Fe1 Ge2 In3 Sc3 (P31m); vdW-DF2; electronic DOS in a window of about ±0.4 eV centered on the Fermi energy: 0.531 states/eV per atom